Simulation summary

| Crystal | System | Method | Remark | Result |
|---|---|---|---|---|
| amorphous form of HfF4 | ligand transfer F* + AlCl(CH3)2 → Cl* + AlF(CH3)2, which hands Cl to a top Hf atom (originally bonded to 6 F), 1.39 nm² surface cell | r2SCAN+rVV10 | one site of one small amorphous model | Bader charge of the reacting F atom in the activated complex -0.71 e; Bader charge of the reacting Hf atom in the activated complex 2.83 e; Bader charge of the reacting Al atom in the activated complex 2.39 e; Bader charge of the reacting Cl atom in the activated complex -0.62 e |
| gas-phase reaction Fe(dmamp)3 → Fe(dmamp)2 + dmamp | dmamp: 1-dimethylamino-2-methyl-2-propoxo | ωB97M(2)//PBE0-D3(BJ) | not checked against measurements; a ground state's spin is unsure | DH_298 (bond dissociation enthalpy) 264.2 kJ/mol |